With r2SCAN, we obtain for HfNiIrZn [I-4m2] an Im ε_inter at ħω = 3 eV of 13 and an Im ε_inter at ħω = 5 eV of 12.
With r2SCAN, we obtain for Sr2Pt3AgSi4 [P-4m2] an Im ε_inter at ħω = 3 eV of 6.8 and an Im ε_inter at ħω = 5 eV of 6.5.
With r2SCAN, we obtain for HfPtSi2 [Cmcm] an Im ε_inter at ħω = 0.5 eV of 60, an Im ε_inter at ħω = 0.75 eV of 44, an Im ε_inter at ħω = 1 eV of 33, an Im ε_inter at ħω = 1.25 eV of 31, an Im ε_inter at ħω = 1.5 eV of 27 and an Im ε_inter at ħω = 2 eV of 23.
With r2SCAN, we obtain for LaPdGa4 [Cmcm] an Im ε_inter at ħω = 3 eV of 12 and an Im ε_inter at ħω = 5 eV of 7.1.
With r2SCAN, we obtain for LaAg3Ti4O12 [Im-3] an Im ε_inter at ħω = 3 eV of 4.8 and an Im ε_inter at ħω = 5 eV of 5.4.
Calculations on YPt2AlSi [P4/nmm] with r2SCAN yield an Im ε_inter at ħω = 0.5 eV of 98, an Im ε_inter at ħω = 0.75 eV of 44, an Im ε_inter at ħω = 1 eV of 27, an Im ε_inter at ħω = 1.25 eV of 16, an Im ε_inter at ħω = 1.5 eV of 12 and an Im ε_inter at ħω = 2 eV of 9.0.
Calculations on Ni3GeAs [Pmmn] with r2SCAN yield an Im ε_inter at ħω = 0.5 eV of 72, an Im ε_inter at ħω = 0.75 eV of 45, an Im ε_inter at ħω = 1 eV of 34, an Im ε_inter at ħω = 1.25 eV of 26, an Im ε_inter at ħω = 1.5 eV of 17 and an Im ε_inter at ħω = 2 eV of 13.
Calculations on LaCu6Ga4 [P-6m2] with r2SCAN yield an Im ε_inter at ħω = 0.5 eV of 113, an Im ε_inter at ħω = 0.75 eV of 56, an Im ε_inter at ħω = 1 eV of 40, an Im ε_inter at ħω = 1.25 eV of 33, an Im ε_inter at ħω = 1.5 eV of 27 and an Im ε_inter at ħω = 2 eV of 14.
Calculations on Ba2Ir4Sn3Sb [P-4m2] with r2SCAN yield an Im ε_inter at ħω = 3 eV of 9.0 and an Im ε_inter at ħω = 5 eV of 6.9.
Calculations on Ta2MoMn [Fm-3m] with r2SCAN yield an Im ε_inter at ħω = 0.5 eV of 65, an Im ε_inter at ħω = 0.75 eV of 37, an Im ε_inter at ħω = 1 eV of 32, an Im ε_inter at ħω = 1.25 eV of 21, an Im ε_inter at ħω = 1.5 eV of 21 and an Im ε_inter at ħω = 2 eV of 23.
Calculations on CaPt2In2 [P2_1/m] with r2SCAN yield an Im ε_inter at ħω = 0.5 eV of 59, an Im ε_inter at ħω = 0.75 eV of 45, an Im ε_inter at ħω = 1 eV of 35, an Im ε_inter at ħω = 1.25 eV of 27, an Im ε_inter at ħω = 1.5 eV of 21 and an Im ε_inter at ħω = 2 eV of 16.
Calculations on La2YNi2B2N3 [I4/mmm] with r2SCAN yield an Im ε_inter at ħω = 3 eV of 8.0 and an Im ε_inter at ħω = 5 eV of 5.5.
With r2SCAN, we obtain for Sc6Ge2SiSe3 [C2/m] an Im ε_inter at ħω = 3 eV of 10 and an Im ε_inter at ħω = 5 eV of 7.8.
Calculations on BaCuSn2 [Cmcm] with r2SCAN yield an Im ε_inter at ħω = 0.5 eV of 14, an Im ε_inter at ħω = 0.75 eV of 25, an Im ε_inter at ħω = 1 eV of 20, an Im ε_inter at ħω = 1.25 eV of 15, an Im ε_inter at ħω = 1.5 eV of 14 and an Im ε_inter at ħω = 2 eV of 21.
Calculations on L10 MnPd [P4/mmm] with r2SCAN yield an Im ε_inter at ħω = 0.5 eV of 1.1, an Im ε_inter at ħω = 0.75 eV of 6.4, an Im ε_inter at ħω = 1 eV of 21, an Im ε_inter at ħω = 1.25 eV of 33, an Im ε_inter at ħω = 1.5 eV of 37 and an Im ε_inter at ħω = 2 eV of 42.
Calculations on La6P5F [C2/m] with r2SCAN+rVV10 yield an Im ε_inter at ħω = 0.5 eV of 10, an Im ε_inter at ħω = 0.75 eV of 3.5, an Im ε_inter at ħω = 1 eV of 1.6, an Im ε_inter at ħω = 1.25 eV of 0.95, an Im ε_inter at ħω = 1.5 eV of 0.85 and an Im ε_inter at ħω = 2 eV of 5.0.
With r2SCAN, we obtain for V2Rh6Ir [C2/m] an Im ε_inter at ħω = 0.5 eV of 161, an Im ε_inter at ħω = 0.75 eV of 126, an Im ε_inter at ħω = 1 eV of 97, an Im ε_inter at ħω = 1.25 eV of 76, an Im ε_inter at ħω = 1.5 eV of 67 and an Im ε_inter at ħω = 2 eV of 47.
With r2SCAN, we obtain for YIr2GaSi [P4/nmm] an Im ε_inter at ħω = 3 eV of 12 and an Im ε_inter at ħω = 5 eV of 7.4.
With r2SCAN, we obtain for La5Si2B8 [P4/mbm] an Im ε_inter at ħω = 3 eV of 8.5 and an Im ε_inter at ħω = 5 eV of 9.2.
With r2SCAN, we obtain for LaRh2In2 [P4/nmm] an Im ε_inter at ħω = 0.5 eV of 72, an Im ε_inter at ħω = 0.75 eV of 52, an Im ε_inter at ħω = 1 eV of 37, an Im ε_inter at ħω = 1.25 eV of 28, an Im ε_inter at ħω = 1.5 eV of 18 and an Im ε_inter at ħω = 2 eV of 21.
With r2SCAN, we obtain for ScS [P6_3/mmc] an Im ε_inter at ħω = 0.5 eV of 21, an Im ε_inter at ħω = 0.75 eV of 26, an Im ε_inter at ħω = 1 eV of 22, an Im ε_inter at ħω = 1.25 eV of 16, an Im ε_inter at ħω = 1.5 eV of 13 and an Im ε_inter at ħω = 2 eV of 6.1.
Calculations on BaLa3Mn4O12 [Im-3m] with r2SCAN+U yield an Im ε_inter at ħω = 0.5 eV of 3.6, an Im ε_inter at ħω = 0.75 eV of 2.9, an Im ε_inter at ħω = 1 eV of 2.9, an Im ε_inter at ħω = 1.25 eV of 3.3, an Im ε_inter at ħω = 1.5 eV of 4.1 and an Im ε_inter at ħω = 2 eV of 3.2.
Calculations on Mg5Pt6Sb [Immm] with r2SCAN yield an Im ε_inter at ħω = 3 eV of 13 and an Im ε_inter at ħω = 5 eV of 6.1.
With r2SCAN, we obtain for Ca2MgRh4Ge3 [P-4m2] an Im ε_inter at ħω = 0.5 eV of 62, an Im ε_inter at ħω = 0.75 eV of 49, an Im ε_inter at ħω = 1 eV of 34, an Im ε_inter at ħω = 1.25 eV of 30, an Im ε_inter at ħω = 1.5 eV of 22 and an Im ε_inter at ħω = 2 eV of 18.
Calculations on Sc3Pt2Sn3 [P-62m] with r2SCAN yield an Im ε_inter at ħω = 0.5 eV of 51, an Im ε_inter at ħω = 0.75 eV of 77, an Im ε_inter at ħω = 1 eV of 46, an Im ε_inter at ħω = 1.25 eV of 28, an Im ε_inter at ħω = 1.5 eV of 23 and an Im ε_inter at ħω = 2 eV of 22.
Calculations on VNi5Zn4 [P4/mmm] with r2SCAN yield an Im ε_inter at ħω = 3 eV of 12 and an Im ε_inter at ħω = 5 eV of 7.4.
Calculations on Pd5CuAl6 [Cmmm] with r2SCAN yield an Im ε_inter at ħω = 3 eV of 11 and an Im ε_inter at ħω = 5 eV of 5.5.
With r2SCAN, we obtain for HfZr [Pmma] an Im ε_inter at ħω = 0.5 eV of 22, an Im ε_inter at ħω = 0.75 eV of 44, an Im ε_inter at ħω = 1 eV of 44, an Im ε_inter at ħω = 1.25 eV of 33, an Im ε_inter at ħω = 1.5 eV of 33 and an Im ε_inter at ħω = 2 eV of 29.
With r2SCAN, we obtain for CaFeAl9 [P6_3/mmc] an Im ε_inter at ħω = 0.5 eV of 65, an Im ε_inter at ħω = 0.75 eV of 37, an Im ε_inter at ħω = 1 eV of 36, an Im ε_inter at ħω = 1.25 eV of 47, an Im ε_inter at ħω = 1.5 eV of 43 and an Im ε_inter at ħω = 2 eV of 31.
With r2SCAN, we obtain for Hf2RhIn [P4/mmm] an Im ε_inter at ħω = 3 eV of 16 and an Im ε_inter at ħω = 5 eV of 13.
Calculations on MnRh4AuGa2 [P4/mmm] with r2SCAN yield an Im ε_inter at ħω = 3 eV of 14 and an Im ε_inter at ħω = 5 eV of 7.4.
With r2SCAN, we obtain for Y4Cu2ZnAl [R-3m] an Im ε_inter at ħω = 3 eV of 11 and an Im ε_inter at ħω = 5 eV of 5.8.